Calculated properties

[GFN1-xTB (tight binding)] InB7P6As2 [P3m1]: computed energy gap = 0.00 eV
[r2SCAN] Ti3HfSi2C6 [P3m1], +2.4% strain along the [11-20] axis, no transverse cell relaxation: computed direct gap Eg,dir = 1.083 eV
[MACE-MPA-0 (machine-learned potential)] ZnMg5 [Pmma]: E_form = -0.02 eV atom⁻¹
[MACE-MPA-0 (machine-learned potential)] Pb3ZnSe2Te2 [Cmmm] (remark: without LO-TO splitting): highest Γ-point phonon frequency = 138 cm^-1
[PBEsol] InNi4BaO7 [F-43m], moments aligned in the same direction: max. atomic spin moment ms = 1.595 μB, density of electronic states g(E) within roughly 0.4 eV on either side of the Fermi level = 0.700 states/eV per atom, degree of spin polarisation around EF = -63.35 %
[r2SCAN] Zn3Ba2 [R-3m]: density of electronic states g(E) within roughly 0.2 eV on either side of the Fermi level = 1.083 states/eV per atom
[SG4] Pb4SSe2Te [P4/mmm]: elastic constant C44 = 14.51 GPa, Poisson's ratio from the Hill-averaged bulk and shear moduli = 0.275, vL (polycrystal) = 3.282 km/s, S-wave velocity of the polycrystalline material = 1.829 km/s, Debye temperature derived from elastic moduli = 197.8 K
[rVV10] Kr (krypton) [Im-3m] (remark: doubtful): hole effective mass (harmonic mean over directions) = 1.681 m0